r2SCAN with HSE06 band edges gives Ba on Ga's site in zinc-blende GaAs in F-43m (remark: this method missed its lab check) a highest stable charge state of 1 e and a minimum stable charge state of -1 e.
PBEsol predicts that tetragonal (P42/nmc) Hf0.5Zr0.5O2 with Al on 12.5% of the cation sites and compensating vacancies on 3.12% of the O sites (clamped to the polar phase's (111) plane at -2% biaxial strain, in its own lowest orientation, one quasi-random Hf14Zr14Al4O62 cell) (remark: not checked against measurements; the tetragonal cell is distorted, and is tetragonal only on average) has a calculated band gap (counting any defect levels) of 3.77 eV.